First-principles data

gaseous MoF2Cl2, name: dichlorodifluoromolybdenum
functional: binary-encounter-Bethe (BEB) theory on G0W0 levels//ωB97X-D3(BJ)
remark: not checked against measurements
total electron-impact ionization cross section at 70 eV: 13.2 Å²
total electron-impact ionization cross section at 100 eV: 13.2 Å²
total electron-impact ionization cross section at 200 eV: 10.9 Å²
total electron-impact ionization cross section at 500 eV: 6.67 Å²
total electron-impact ionization cross section at 1000 eV: 4.11 Å²

gaseous SbMe2(NEtMe), name: (ethylmethylamido)dimethylantimony
functional: binary-encounter-Bethe (BEB) theory on G0W0 levels//ωB97X-D3(BJ)
remark: not checked against measurements
total electron-impact ionization cross section at 70 eV: 23.2 Å²
total electron-impact ionization cross section at 100 eV: 22.2 Å²
total electron-impact ionization cross section at 200 eV: 17.1 Å²
total electron-impact ionization cross section at 500 eV: 9.81 Å²
total electron-impact ionization cross section at 1000 eV: 5.89 Å²

gaseous PMe2(tBu), name: (tert-butyl)dimethylphosphine
functional: binary-encounter-Bethe (BEB) theory on G0W0 levels//ωB97X-D3(BJ)
remark: not checked against measurements
total electron-impact ionization cross section at 70 eV: 22.5 Å²
total electron-impact ionization cross section at 100 eV: 21.5 Å²
total electron-impact ionization cross section at 200 eV: 16.6 Å²
total electron-impact ionization cross section at 500 eV: 9.54 Å²
total electron-impact ionization cross section at 1000 eV: 5.73 Å²

gaseous Ti(OMe)3(OSiMe3), name: trimethoxo(trimethylsiloxo)titanium
functional: binary-encounter-Bethe (BEB) theory on Hartree-Fock orbitals with an ωB97M-V threshold
remark: not checked against measurements
total electron-impact ionization cross section at 70 eV: 28.4 Å²
total electron-impact ionization cross section at 100 eV: 28.3 Å²
total electron-impact ionization cross section at 200 eV: 23.2 Å²
total electron-impact ionization cross section at 500 eV: 13.9 Å²
total electron-impact ionization cross section at 1000 eV: 8.52 Å²